Calculations on the etch step F2(g) → F (on a further Si) + F (on its neighbour Si and the site's own Ge), with the surface's Si-Ge (the named bond) parted (the first reaction of F2 near the Ge-Si back bond of (*Si)2(*SiF)GeF; Ge in place of the reacting Si atom) on Si(100)-(2×1):F with one F on each dimer atom (1.18 nm² cell) with r2SCAN+rVV10 (remark: this method missed its lab check on barriers; another bond may react more easily) yield an Ea from the adsorbed state of 0.08 eV, a ΔETS (relative to the separated reactants) of -0.14 eV, a backward reaction barrier of 5.47 eV and a max_(i<j) (Ej − Ei) along the reaction path of 0.08 eV.

Calculations on S at 7 atoms per nm² sandwiched between hcp Ru(0001) leads (listed from the bottom up, close-packed rows parallel) with DFT-r2SCAN (remark: this method missed its lab check; an idealized interface; the parted faces rebuild; a lower structure may exist) yield a work of separation W_sep at the weakest plane of 2.93 J m-2.

Calculations on Co(CH3CH(CH3)NC(CH2)NCH(CH3)CH3)/CoSi2(111) (Si-terminated) with optB88-vdW//rev-vdW-DF2 (remark: the same calculation in rev-vdW-DF2 missed its lab check) yield a formation energy relative to Co(s), CH4(g), NH3(g) and H2(g) of 5.69 eV.

Calculations on Pca2₁ ZrO2 with 3.12% Sr on cation sites, compensated by vacancies on 1.56% of O sites (clamped to the polar phase's (001) plane at +1% biaxial strain, in its own lowest orientation, one quasi-random Zr31SrO63 cell) with r2SCAN+rVV10 yield an effective coordination of Sr atoms of 6.3, an average bond length of Sr of 2.448 Å, an effective coordination of Zr atoms of 6.6, an average bond length of Zr of 2.146 Å, an effective coordination of O atoms of 3.3 and an average bond length of O of 2.147 Å.

With CCSD(T)//PBE0-D3(BJ), we obtain for the gas-phase reaction [LiH]2 → 2 LiH (remark: not checked against measurements) a dissociation enthalpy at 298 K of 198.8 kJ mol⁻¹.

Calculations on the etch step (*O)3Si(OH) + H2O(g) + H2O(g) → (*O)2Si(OH)2 + *OH + H2O(g) (H2O breaking the Si-O back bond, with a second H2O as the proton's relay) on a-SiO2 surface, OH coverage 4.1 nm⁻² (at a site where one Si atom starts bonded to O at 1.59, O at 1.61, O at 1.64, O at 1.65 Å, 1.45 nm² cell) with RPBE//r2SCAN+rVV10 (remark: not checked against measurements; a better way to the gas may need less; one patch of a glass that a learned potential made; one site of one small amorphous model; the surface is metastable, as it has a lower form) yield an E_des(product) of 0.25 eV.

With r2SCAN ΔSCF, we obtain for an O atom (neighbours Zn at 1.87 Å (which has 4 O), Zn at 1.91 Å (4 O), In at 2.00 Å (5 O)) in a-InZnO (In:Zn = 1:1) (defect-free, quenched sample 1) (remark: not checked against measurements; a learned potential made the glass) a ΔBE(O 1s) relative to the O mean in the defect-free film of -0.17 eV.

With HSE06 + one-dimensional multiphonon theory, we obtain for Ge on N's site in wurtzite GaN [P63mc] (net spin 2 μB at charge +3 and 3 μB at charge +2) (remark: one charge is never the lowest (negative U); the same atoms are lower as another defect; the spin is unsure; a lower electronic state was found; the carrier changes its orbital on the way; one vibration describes it poorly; the repulsion is overstated; such values missed their lab check badly, and real capture can be far faster) a direct multiphonon hole capture cross-section at 300 K, charge state +2 of 1.2e-23 cm², a direct multiphonon hole capture cross-section at 450 K, charge state +2 of 1.5e-21 cm², a hole capture coefficient Cp at 300 K by direct multiphonon capture, initial charge state +2 of 1.2e-16 cm³/s and an apparent activation energy Eσ for hole capture at charge +2, from the cross-section near 300 K of 0.36 eV.

Calculations on the beryllium–cesium neutral-atom pair in isolation (lowest electronic state found, relative to the separate atoms) with scalar-relativistic MP2 (remark: not checked against measurements) yield an E_int at R = 1.5 Å of 11.14 eV, an E_int at R = 1.6 Å of 8.202 eV, an E_int at R = 1.8 Å of 4.872 eV, an E_int at R = 2 Å of 3.339 eV, an E_int at R = 2.2 Å of 2.203 eV and an E_int at R = 2.4 Å of 1.407 eV.

With PBEsol on rescaled r2SCAN geometries, we obtain for H trapped at a vacancy of N in Ti2AlN [P63/mmc] (H next to 6 Ti) (remark: not checked against measurements) a binding energy of interstitial hydrogen to the vacancy excluding ZPE (positive for attraction) of 1.01 eV and a vacancy trap binding energy for the hydrogen interstitial (attraction positive, r2SCAN ZPVE included) of 1.02 eV.

Calculations on the gas-phase dissociative electron attachment e⁻ + AsOCl → AsO + Cl⁻ with r2SCAN-D4//ωB97X-D3(BJ) (remark: not checked against measurements) yield a thermochemical threshold at 0 K of -0.03 eV.

With B2GP-PLYP-D3(BJ)//ωB97X-D3(BJ), we obtain for dissociative electron attachment to gas-phase SO2H2 yielding O⁻ and S(O)H2 (remark: not checked against measurements) a thermochemical threshold at 0 K of 2.92 eV.